{"compound": "H-covered 3C-SiC(001)-2×1", "system": "neutral N atom on Si's site, 1.52 nm² cell", "method": "HSE06-D3(BJ)//r2SCAN+rVV10", "remark": "r2SCAN+rVV10 missed its lab check; includes a rearrangement of the surface; its electronic state is in doubt; the dopant has lost some of that site's bonds", "segregation energy from the ninth atomic layer to the top atomic layer (negative if favourable) [eV]": -3.36}
{"compound": "H-terminated Ge(001)-(2×1)", "system": "neutral N atom on Ge's site, surface cell area 1.28 nm²", "method": "rev-vdW-DF2//r2SCAN+rVV10", "remark": "r2SCAN+rVV10 missed its lab check; may include the trapping of the dopant's carrier", "segregation energy from the ninth atomic layer to the top atomic layer (negative if favourable) [eV]": -1.39, "segregation energy from the ninth atomic layer to the third atomic layer (under a dimer row) (negative if favourable) [eV]": -0.51, "segregation energy from the ninth atomic layer to the fourth atomic layer (under a dimer row) (negative if favourable) [eV]": -0.27, "segregation energy from the ninth atomic layer to the sixth atomic layer (negative if favourable) [eV]": -0.03, "segregation energy from the ninth atomic layer to the top atomic layer, with that site's H gone to the gas as ½ H2 (negative if favourable) [eV]": -1.00}
{"compound": "clean Si(001)-2×1, strained by +1.5% in its plane", "system": "neutral As atom on Si's site, 2.44 nm² cell", "method": "RPBE//r2SCAN+rVV10", "remark": "r2SCAN+rVV10 missed its lab check; a carrier lies partly on the slab's underside; the reference's carrier lies at the surface, so it depends on that one's depth", "segregation energy from the ninth atomic layer to the top atomic layer (negative if favourable) [eV]": -1.15, "segregation energy from the ninth atomic layer to the second atomic layer (negative if favourable) [eV]": -0.33, "segregation energy from the ninth atomic layer to the third atomic layer (between the dimer rows) (negative if favourable) [eV]": -0.10, "segregation energy from the ninth atomic layer to the third atomic layer (under a dimer row) (negative if favourable) [eV]": -0.27, "segregation energy from the ninth atomic layer to the fourth atomic layer (between the dimer rows) (negative if favourable) [eV]": -0.13, "segregation energy from the ninth atomic layer to the fourth atomic layer (under a dimer row) (negative if favourable) [eV]": -0.36}
{"compound": "adsorbate-free Si(001)-(2×1) strained biaxially by −3.0% in the surface plane", "system": "neutral N atom on Si's site, surface cell area 2.22 nm²", "method": "r2SCAN+rVV10", "remark": "this method missed its lab check; includes a rearrangement of the surface", "segregation energy from the ninth atomic layer to the top atomic layer (negative if favourable) [eV]": -2.20, "segregation energy from the ninth atomic layer to the third atomic layer (between the dimer rows) (negative if favourable) [eV]": 0.07, "segregation energy from the ninth atomic layer to the third atomic layer (under a dimer row) (negative if favourable) [eV]": -1.33, "segregation energy from the ninth atomic layer to the fourth atomic layer (between the dimer rows) (negative if favourable) [eV]": -0.01, "segregation energy from the ninth atomic layer to the fourth atomic layer (under a dimer row) (negative if favourable) [eV]": -1.41, "segregation energy from the ninth atomic layer to the sixth atomic layer (negative if favourable) [eV]": -0.03}
{"compound": "H-terminated diamond(001)-(2×1)", "system": "neutral Si atom on C's site, surface cell area 1.01 nm²", "method": "ωB97M-V//r2SCAN+rVV10", "remark": "r2SCAN+rVV10 missed its lab check", "segregation energy from the ninth atomic layer to the top atomic layer (negative if favourable) [eV]": -3.14, "segregation energy from the ninth atomic layer to the second atomic layer (negative if favourable) [eV]": -2.06, "segregation energy from the ninth atomic layer to the third atomic layer (between the dimer rows) (negative if favourable) [eV]": -1.89, "segregation energy from the ninth atomic layer to the third atomic layer (under a dimer row) (negative if favourable) [eV]": 0.24, "segregation energy from the ninth atomic layer to the fourth atomic layer (between the dimer rows) (negative if favourable) [eV]": -1.09, "segregation energy from the ninth atomic layer to the fourth atomic layer (under a dimer row) (negative if favourable) [eV]": 0.80}
{"compound": "H/Si(001)-(2×1) surface subjected to −3.0% in-plane biaxial strain", "system": "neutral Al atom on Si's site, 2.22 nm² surface cell", "method": "r2SCAN+rVV10", "remark": "this method missed its lab check", "segregation energy from the ninth atomic layer to the top atomic layer (negative if favourable) [eV]": -0.25, "segregation energy from the ninth atomic layer to the second atomic layer (negative if favourable) [eV]": -0.03, "segregation energy from the ninth atomic layer to the third atomic layer (between the dimer rows) (negative if favourable) [eV]": -0.26, "segregation energy from the ninth atomic layer to the third atomic layer (under a dimer row) (negative if favourable) [eV]": 0.14, "segregation energy from the ninth atomic layer to the fourth atomic layer (between the dimer rows) (negative if favourable) [eV]": -0.14, "segregation energy from the ninth atomic layer to the fourth atomic layer (under a dimer row) (negative if favourable) [eV]": 0.20}